HSE06@PBE predicts that tetragonal LiBeAs (P4/nmm, #129) (+2.25% (110) biaxial strain, out-of-plane dimension fixed) has a calculated VBM–CBM gap of 1.68 eV.